Simulation summary

Crystal, Symmetry, Case, Method, Remark, Result, observed
powellite (CaMoO4), -, carbon at the oxygen position, r²SCAN with HSE06 band edges, further charges may be stable, charge-state transition level (+4/+2) referenced to the VBM 2.21 eV; charge-state transition level (+4/+2) under the CBM 2.67 eV; charge-state transition level (+2/+1) referenced to the VBM 2.76 eV; charge-state transition level (+2/+1) under the CBM 2.12 eV; charge-state transition level (+1/0) referenced to the VBM 3.17 eV; charge-state transition level (+1/0) under the CBM 1.71 eV, -
Ruddlesden-Popper Sr2MnO4, -, "(110) surface, outermost layer a half-occupied layer of O, subsurface Sr2MnO2, from the bulk band edges", r²SCAN+U, -, CBM depth below vacuum 4.6 eV, -
cubic In2O3, -, complex of molybdenum at the indium position and an indium monovacancy, DFT-HSE06, the host may rearrange around Mo_In–v_In(+3); v_In(+2) can rearrange into a lower defect; the host may rearrange around v_In(+2), binding energy for Fermi level at the host's own trapped hole's level (positive means attraction) 0.06 eV, -
Ni3Si0.75Ge0.25, "Pm-3m, #221", random alloy, DFT-r2SCAN, -, V/N 11 Å³ per atom, -
chalcopyrite BeSiAs2, I-42d, "interstitial As, in the growth that favours it most", r²SCAN with HSE06 band edges, further charges may be stable, defect formation energy at mid-gap 4.27 eV, -
EuGa2I6, R3, -, r²SCAN+rVV10, -, magnetization 0.22 T, -
cotunnite (PbCl2), "Pnma, #62", "V_Pb migration, ion charge: 2, path: the easiest", HSE06 on a learned potential's paths, -, migration barrier 0.81 eV, -
Bi2MgO4, "C2/m, #12", "chlorine at the oxygen position, site 4i at 0.38 0 0.55", r²SCAN with HSE06 band edges, -, unpaired electron count at charge +1 0.00; unpaired electron count at charge 0 1; unpaired electron count at charge -1 0.00, -
BaNi3V2O8(OH)2, "R-3m, #166", "(01-15) surface, outermost layer a half-occupied layer of Ni, subsurface 2 O and OH, from the bulk band edges", DFT-HSE06, -, CBM depth below vacuum 2.7 eV, -
beta-K2SO4-type Cs2ZnCl4, -, "(010) surface, outermost layer a half-occupied layer of Cl, subsurface Cs2ZnCl2 and 2 Cl", r²SCAN+rVV10, -, surface energy γ 0.2 J/m^2, -
zinc-blende ZnSe, -, "migration of the Be_Zn–V_Zn pair, charge state -2", DFT-r2SCAN, -, energy barrier for three-dimensional migration 1.61 eV; maximum saddle-point energy of jumps in which the solute moves 1.61 eV, -
ordered CdTe0.5Se0.5, "P-4m2, #115", "interstitial tellurium, in the growth that favours it most", r²SCAN+rVV10 with HSE06 band edges, -, defect formation energy at mid-gap 1.65 eV, -
Y5ScN6, "C2/m, #12", "nitrogen monovacancy, site 8j at 0.24 0.34 0.75", r²SCAN with HSE06 band edges, "further charges may be stable; Its formation energy is below zero at every Fermi level, so either the crystal takes up this defect in bulk, or a competing phase that would limit it isn't listed", zero-phonon line energy E_ZPL for capture of an electron by the defect with charge +3 0.68 eV; relaxation energy for electron capture in charge state +3 0.50 eV; average phonon energy ⟨ħω⟩ for electron trapping at a defect of charge +3 51 meV; lower-bound estimate of the Huang–Rhys parameter S for electron trapping in charge state +3 9.9; classical CC-diagram barrier to nonradiative electron trapping by a defect of charge +3 0.01 eV, -
Ba2Ca(BO3)2, "C2/m, #12", "(11-2) surface, outermost layer O, subsurface O and Ba, from the bulk band edges", DFT-HSE06, -, E_vac − E_VBM 5.6 eV, -
MgSnN2, "I-42d, #122", antisite nitrogen on the tin sublattice, r²SCAN with HSE06 band edges, -, zero-phonon line (ZPL) for hole capture at q = 0 2.02 eV; lattice relaxation energy for hole capture by the 0 charge state 0.45 eV; mean phonon energy E_ph for capture of a hole by the 0 charge state 61 meV; lower bound on the Huang–Rhys factor S for hole capture in charge state 0 7.5; classical barrier height E_b for nonradiative h⁺ capture at q = 0 1.34 eV; luminescence band maximum for radiative capture of a hole by the defect with charge 0 1.56 eV, -
beta-Ga2O3, C2/m, Al on Ga's site next to Si on Ga's site, DFT-r2SCAN, -, lowest energy found relative to the nearest-neighbour configuration for defects 4.47 Å apart in charge state +1 0.00 eV, -
Ga4SiO8, C2/m, "Mn on Ga's site, site 4i at 0.46 0 0.28", r²SCAN with HSE06 band edges, further charges may be stable, charge-state transition level (0/-1) referenced to the VBM 2.88 eV; charge-state transition level (0/-1) under the CBM 1.71 eV, -
MgPd4Cu3, P4/mmm, "(101) surface, ending in half a plane of Pd over MgCu, 2 Pd and 2 Cu and, on the other side, ending in half a plane of Pd over 2 Cu, 2 Pd and MgCu", DFT-r2SCAN, -, surface energy averaged over both terminations 1.83 J/m^2; directionally averaged mean tensile surface stress f 1.3 N/m, -
BaSnS2, "P2_1/c, #14", "(010) surface, outermost layer BaS, subsurface Sn, from the bulk band edges", r²SCAN+rVV10, -, E_vac − E_VBM 3.9 eV, -
Y3Ag2Zn9, "Immm, #71", "(001) surface, outermost layer Y, subsurface 2 Zn", DFT-r2SCAN, -, outward shift δz of outer Y atoms with respect to mid-slab -0.10 Å, -
La2S3, "Pnma, #62", "fluorine at the sulfur position, site 4c at 0.01 0.25 0.39", DD-RSH-CAM, -, charge-state transition level (+1/0) referenced to the VBM 1.90 eV; charge-state transition level (+1/0) under the CBM 0.02 eV, -
BaY2Si2O7F2, "P-1, #2", potassium at the barium position, r²SCAN with HSE06 band edges, further charges may be stable, zero-phonon line energy E_ZPL for capture of an electron by the defect with charge 0 5.57 eV; relaxation energy for electron capture in charge state 0 1.23 eV; average phonon energy ⟨ħω⟩ for electron trapping at a defect of charge 0 69 meV; lower-bound estimate of the Huang–Rhys parameter S for electron trapping in charge state 0 17.8; classical CC-diagram barrier to nonradiative electron trapping by a defect of charge 0 3.84 eV; PL peak position for radiative electron capture by the 0 charge state 4.34 eV, -
spinel ZnCr2S4, "Fd-3m, #227", -, DFT-r2SCAN, -, energy above the convex hull 0.0 meV/atom; cohesive energy of the solid 3.97 eV/atom; volumetric mass density 3.95 g/cm3, density 4.04 g/cm³ (kalininite)
L12 ScIr3, Pm-3m, "(100) surface, ending in half a plane of Ir over ScIr", DFT-r2SCAN, -, electron work function 4.7 eV, -
BiSbTeSe2, "R3m, #160", -, r²SCAN+rVV10, -, strain ε of the layer when freed from the bulk -0.4 %; basal spacing of the crystal 9.94 Å; shortest interatomic distance between layers 3.79 Å, -
β-CrPO4, -, "(001) surface, outermost layer a half-occupied layer of Cr, subsurface O, from the bulk band edges", r²SCAN+U, -, CBM depth below vacuum 3.4 eV, -
LaAu2(SO4)4, C2/m, "(100) surface, ending in 2 O over 2 O", DFT-r2SCAN, -, surface energy γ 0.3 J/m^2, -
C4H4CaO6, "C2/c, #15", "nitrogen at the oxygen position, site 8f at 0.05 0.34 0.99", r²SCAN+rVV10 with HSE06 band edges, -, charge-state transition level (+1/-1) referenced to the VBM 2.49 eV; charge-state transition level (+1/-1) under the CBM 3.82 eV, -
TbBi2O4Br, "P4/mmm, #123", "(001) surface, outermost layer a half-occupied layer of Br, subsurface Bi", DFT-r2SCAN, -, outward shift δz of outer Br atoms with respect to mid-slab -0.28 Å, -
Hf3GeO8, P-43m, "(111) surface, ending in O over 3 O, from the bulk band edges", DFT-r2SCAN, -, E_vac − E_VBM 7.4 eV, -
hexagonal La2O3, -, complex of aluminum at the lanthanum position and strontium at the lanthanum position, DFT-HSE06, -, binding energy for (Al_La–Sr_La)^{0} formed from Al_La^{+1} + Sr_La^{-1} (positive means attraction) 0.26 eV; binding energy for (Al_La–Sr_La)^{-1} formed from Al_La^{0} + Sr_La^{-1} (positive means attraction) 0.14 eV, -
Nb2CTeSe, P3m1, -, r²SCAN+rVV10, -, V/N 18 Å³ per atom, -